According to scalar-relativistic Hartree-Fock, an isolated system of one neutral selenium atom and one neutral rhenium atom (lowest electronic state found, spin-unrestricted) (remark: unlike r2SCAN's) has a N_α − N_β at R = 0.35 Å of 3, a N_α − N_β at R = 0.5 Å of 3, a N_α − N_β at R = 0.8 Å of 3, a N_α − N_β at R = 0.9 Å of 3, a N_α − N_β at R = 1 Å of 3 and a N_α − N_β at R = 1.6 Å of 5. At the B2GP-PLYP-D3(BJ)//ωB97X-D3(BJ) level, the reaction HfF3(OH)(g) + e⁻ → HfF2(OH)⁺(g) + F⁻(g) + e⁻ (remark: not checked against measurements) shows a thermochemical onset at 0 K of 11.03 eV. At the LAK on r2SCAN geometries level, a Zn atom (bonded to 4 O; 3.54 Å from the defect) at interstitial H (charge -1; as H on metal; nearest metals Zn at 1.7 Å, Zn at 1.7 Å, Zn at 2.8 Å, Ga at 2.8 Å and Zn at 3.1 Å) in amorphous Ga-Zn mixed oxide with a molar Ga-to-Zn ratio of 1:2 (remark: such values missed their lab check; a learned potential made the glass; usually not the lowest form at this charge) shows a ⁶⁷Zn quadrupolar coupling constant C_Q of -20.0 MHz. At the scalar-relativistic PBE0 level, an isolated system of one neutral helium atom and one neutral silicon atom (lowest electronic state found, head-on collision, by centre-of-mass energy) (remark: not checked against measurements) shows a minimum internuclear distance at a collision energy of 1000 eV of 0.1648 Å and a minimum internuclear distance at a collision energy of 3000 eV of 0.0822 Å. According to RPBE on r2SCAN geometries, As on Al's site at the top of the slip by 1/6[11-2] on (111) in Al in Fm-3m (remark: not checked against measurements) has a ΔE_seg (site adjacent to the fault plane, nearest position, negative = segregation favored) of -0.135 eV. At the harmonic transition-state theory on rev-vdW-DF2 level, the reaction CCCHCHCCO* → CCHCHCC* + CO* on Mo(111) (remark: this method missed its lab check on barriers; the saddle has no imaginary mode on a rigid slab; a lower minimum than the products' lies just after the saddle) shows a log10 of the reverse reaction rate per site in s⁻¹ at unit coverages and 300 °C of 10.7. According to RPBE, a lone Ru adatom on the Co-alloyed W(110) surface, with Co in 25% of top-layer sites (remark: the same calculation in r2SCAN+rVV10 missed its lab check on metal adatoms; the added element's arrangement is assumed) has an adatom binding energy relative to the free atom (negative = bound) of -6.124 eV. At the r2SCAN+rVV10 level, an unsupported (001) nanosheet comprising 6 cationic layers of m-Hf0.5Zr0.5O2 (P21/c) (Hf and Zr in alternate planes, with 2 × (O replaced by 2 F) on each face per 27 Å² cell) (remark: not checked against measurements) shows a mean cation Bader charge Q_B in cation layer 1 from the surface, averaged over the upper and lower faces of 2.75 e, a mean cation Bader charge Q_B in cation layer 2 from the surface, averaged over the upper and lower faces of 2.66 e and a mean cation Bader charge Q_B in cation layer 3 from the surface, averaged over the upper and lower faces of 2.66 e. According to ωB97X-D3(BJ), gaseous Nb(NtBu)H2⁻ (triplet, anion of: (tert-butylimido)dihydridoniobium) has a R_Nb–N of 1.789 Å, a central atom–ligand distance d(Nb–H) of 1.904 Å, a θ(H–Nb–H) of 125 °, a min ∠H-Nb-N of 117 ° and a maximum H–Nb–N valence angle of 118 °. At the HSE06 at r2SCAN's lattice level, the F_O-N_O associate in α-Al2O3 in No. 167 (charge 0, C1 symmetry, local vibrational mode: the only one) (remark: its lab check passed, but had no case like this) shows a vibrational frequency in the harmonic approximation of 932 cm^-1. According to HSE06, Fe_i in β-Ga2O3 in No. 12 has a nearest-neighbor Fe-O distance (charge state +4) of 1.86 Å, a nearest-neighbor Fe-O distance (charge state +3) of 1.85 Å, a nearest-neighbor Fe-O distance (charge state +2) of 1.78 Å and a nearest-neighbor Fe-O distance (charge state +1) of 1.82 Å. According to transition-state theory on HSE06-D3(BJ)//r2SCAN+rVV10, the reaction O-H* + SiMe3(NMe2) → O-SiMe3* + HNMe2 (SiMe3(NMe2) = (dimethylamino)trimethylsilane) on (0001) surface of β-Si3N4 with 6.0 OH and 6.0 NH groups per square nanometre (1.50 nm² cell, gas at 10 Pa) (remark: r2SCAN+rVV10 missed its lab check on sticking probabilities; a higher saddle may lie on the way; the saddle covers only part of the step; the slab has a lower form) has a base-10 logarithm of the per-site net rate in s⁻¹ at 150 °C, assuming no competing reactions of -0.4, a base-10 logarithm of the per-site net rate in s⁻¹ at 250 °C, assuming no competing reactions of -0.9, a base-10 logarithm of the per-site net rate in s⁻¹ at 350 °C, assuming no competing reactions of -1.2 and a base-10 logarithm of the per-site net rate in s⁻¹ at 450 °C, assuming no competing reactions of -1.4. According to rev-vdW-DF2, the reaction Al(N(CH3)2)2(acac)* → Al(N(CH3)2)2* + acac* on Al-terminated RuAl(100) (acac: acetylacetonate) (remark: this method missed its lab check) has an activation barrier relative to the adsorbed reactant of 1.73 eV and an energy of the activated complex relative to the reactant in the gas phase of -1.66 eV. According to r2SCAN, diffusion of interstitial N in cubic TaC in No. 225 (remark: not checked against measurements) has a migration barrier for 3D diffusion without ZPE correction of 1.09 eV and a zero-point-corrected energy barrier to three-dimensional migration of 1.04 eV. At the PBE0-D3(BJ)/SMD//B3LYP-D4 level, aq. H2O2 oxidation of Ga(OH)2(H2O)-AsH2 (Ga-As bond, GaAs cluster model) (no further explicit waters, etchant at 1 mol/L, an alternative to the lowest path found, multistep oxidation) (remark: this method missed its lab check; the metal has fewer neighbors than in many solids, so may react far more easily than its film; the metal may hold too few waters; ωB97M-V's barriers on metals are below measured ones) shows a ΔG‡(25 °C, largest rise from reactants or any earlier minimum) of 98.9 kJ/mol. At the harmonic transition-state theory on RPBE//rev-vdW-DF2 level, the reaction Ti(N(CH3)2)(NH2)* → Ti(N(CH3)2)* + NH2* on N/Ti-terminated TiN(100) (remark: the saddle has no imaginary mode on a rigid slab) shows a log₁₀ of the forward rate constant k_f (s⁻¹) at 200 °C of -9.5, a log₁₀ of the forward rate constant k_f (s⁻¹) at 300 °C of -5.6, a log₁₀ of the forward rate constant k_f (s⁻¹) at 400 °C of -2.9 and a log10 of the reverse reaction rate per site in s⁻¹ at unit coverages and 300 °C of 9.1. At the rev-vdW-DF2 on r2SCAN+rVV10 geometries level, one Ti atom on a free-standing pristine PtSe2 monolayer with the octahedral 1T structure (remark: not checked against measurements; may not be converged) shows a penetration barrier through the sheet from the most stable site of 1.61 eV. At the r2SCAN+rVV10 on rev-vdW-DF2 geometries level, an ordered monolayer of the phosphonic acid C11H25O3P (R-PO(OH)2 → RPO3H* + ½ H2, R = undecyl) on pristine (100) facet of Cu (3.94 molecules per nm², 1 per cell) (remark: this kind of calculation missed its lab check; such changes were mostly too negative) shows a Φ_coated − Φ_uncoated of -1.35 eV. At the a collision-limit estimate on r2SCAN-D4//PBE0-D3(BJ) level, the gas-phase reaction InMe2(OtBu) → InMe2 + OtBu (remark: not checked against measurements) shows a log10(k∞,max/s⁻¹) at 200 °C of -15.5, a log10(k∞,max/s⁻¹) at 300 °C of -9.3 and a log10(k∞,max/s⁻¹) at 400 °C of -5.0. According to ωB97M-V//ωB97X-D3(BJ), the gas-phase dissociation Pt(CO)2(PH3)⁺ → Pt(CO)2⁺ + PH3 (remark: not checked against measurements) has a reaction energy for dissociation at 0 K of 1.97 eV. At the transition-state theory on optB88-vdW//r2SCAN+rVV10 (no better than guessing on published processes) level, the initial uptake of (2,4-dimethylpentadienyl)(ethylcyclopentadienyl)ruthenium after the inhibitor butanal (100 Pa; a full layer wherever it stays) on TiN(100) (bare) vs. a-Si3N4 (NH2: 4.3 nm⁻², NH: 4.3 nm⁻²) (precursor at 10 Pa) (remark: r2SCAN+rVV10 missed its lab check on sticking probabilities; first steps on ideal surfaces, not a film's selectivity; one patch of a glass that a learned potential made; the limits are for a further step that takes 1 s or no time; the slab has a lower form; this approach missed its lab check on selectivity; uptake on Si3N4 may be too low; uptake on TiN(100) may be too low) shows a lower limit of lg(r_TiN(100)/r_Si3N4) at 150 °C of -63.7 and an upper end of the estimated range of log10 of the TiN(100)-to-Si3N4 uptake rate ratio at 150 °C of -55.7. According to HSE06, Zr_i in diamond cubic Si in No. 227 (charge 0, spin 1, about C3v symmetry, nucleus: Si with 4 Si at 2.33 to 2.35 Å, 4.54 Å from the atom with the most spin, mean of 6 alike) (remark: the ground state is unsure; not fully relaxed; the isotropic part lacks core polarization) has a smallest-magnitude principal value of the ²⁹Si hyperfine tensor of -8.85 MHz, an intermediate-magnitude principal value of the ²⁹Si hyperfine tensor of -8.90 MHz and a ²⁹Si principal hyperfine coupling constant of largest magnitude of -9.28 MHz. At the r2SCAN+rVV10 level, Pca2₁ HfO2 with 3.12% Sr on cation sites, compensated by vacancies on 1.56% of O sites ((001) film at -1% biaxial strain, one quasi-random Hf31SrO63 cell) (remark: not checked against measurements) shows a lattice constant a of 5.191 Å, a cell parameter b of 4.972 Å and a c of 5.100 Å. According to ωB97M-V/SMD//B3LYP-D4, the second intermediate in the aqueous cleavage of the Si-N bond of Si(OH)3-NHSiF3 (a cluster model of silicon nitride) by HF (3 further explicit waters, etchant at 1 mol/L, associative path; at this point: adduct) has a Wiberg bond index (WBI) for the Si-N bond to the departing group of 0.28, an intrinsic atomic orbital partial charge on the central silicon atom of 1.93 e, an intrinsic atomic orbital (IAO) charge of the departing nitrogen of -1.01 e and a Wiberg bond index of the newly formed Si–F bond of 0.55. According to optB86b-vdW on r2SCAN geometries, Al on Mo's site in Mo2C in Pbcn (rich limits set by the pure elements or spontaneous vacancies, ignoring other compounds) (remark: not checked against measurements) has an E_sol(Al), Mo-rich, μ_Al = E_bulk(Al) of 0.47 eV and an E_sol(Al), C-rich, μ_Al = E_bulk(Al) of 0.19 eV. According to HSE06//r2SCAN+rVV10, the reaction HBr(g) → HBr(surface, split or whole) on HBr/a-HfO2 (coverage 2.5 nm⁻², clean starting surface) (1.20 nm² cell) (remark: not checked against measurements; a rebuilt layer, which a real surface needn't reach; one patch of a glass that a learned potential made) has a mean energy change of the reaction on going from zero to this coverage of -1.81 eV and a coverage-averaged reaction energy, 0.8 nm⁻² → this coverage of -1.47 eV. At the r2SCAN+rVV10 level, Hf0.5Zr0.5O2 in the monoclinic P21/c phase (clamped to the polar phase's (111) plane at -1% biaxial strain, in its own lowest orientation, one quasi-random Hf16Zr16O64 cell) (remark: not checked against measurements; the monoclinic phase is strongly distorted) shows a calculated band gap of 4.83 eV. At the PBEsol level, the Ru_4 cluster on α-cristobalite SiO2(101) (4.9 NH2/nm²) (lowest form found, unreacted with the surface) (remark: the same calculation in r2SCAN+rVV10 missed its lab check; may include a change of the surface itself; the surface is metastable, as it has a lower form; the flat form isn't level) shows an E_form per atom (vs. bulk metal) of 3.59 eV, an E_b/n relative to isolated gas-phase atoms (positive = bound) of 4.17 eV and an E_frag (2 + 2 atoms, fragments adsorbed) of 2.69 eV. At the r2SCAN+rVV10 level, Si-substituted Pca2₁ Hf0.5Zr0.5O2, 6.25% of cation sites ((111) film at 0% biaxial strain, one quasi-random Hf15Zr15Si2O64 cell, uniform polarization reversal with the polar and spacer layers swapping roles) (remark: not checked against measurements; another path to the same state is lower) shows a polarization reversal barrier of 44.0 meV per formula unit. According to transition-state theory with Eckart tunneling on PBE0-D3(BJ)//ωB97X-D3(BJ), the addition reaction RuO4 + CH3OH → RuO2(OHCH2O)(OH) in the gas phase (remark: not checked against measurements; spin-contaminated; may be far slower at low pressure) has a base-10 logarithm of the limiting high-pressure rate constant k_∞ in cm³ molecule⁻¹ s⁻¹ at 100 °C of -20.2, a base-10 logarithm of the limiting high-pressure rate constant k_∞ in cm³ molecule⁻¹ s⁻¹ at 200 °C of -18.7, a base-10 logarithm of the limiting high-pressure rate constant k_∞ in cm³ molecule⁻¹ s⁻¹ at 300 °C of -17.6 and a base-10 logarithm of the limiting high-pressure rate constant k_∞ in cm³ molecule⁻¹ s⁻¹ at 400 °C of -16.8. At the r2SCAN+rVV10 level, the reaction [C6H17NSi2]H* + Hf(NMe2)4 → [C6H17NSi2]Hf(NMe2)3* + HNMe2 (Hf(NMe2)4 = tetrakis(dimethylamido)hafnium) at a full inhibitor layer of hexamethyldisilazane (bound by SiMe3(NHSiMe3) → Si2C6H18N* + ½ H2; 1.9 per nm²) on clean (0001) surface of ruthenium (1.57 nm² cell) (remark: other bonds change too) shows a Bader net atomic charge of the reacting H at the saddle point of 0.47 e and a Bader net atomic charge of the reacting Hf at the saddle point of 2.46 e. At the rev-vdW-DF2//r2SCAN+rVV10 level, CO on anatase TiO2(101) with a fluorinated surface of 5.2 terminal F and 5.2 bridging F per nm² (coverage 0.86 per nm², intact) (remark: not checked against measurements) shows an adsorption energy, negative when adsorption is favourable of -0.11 eV.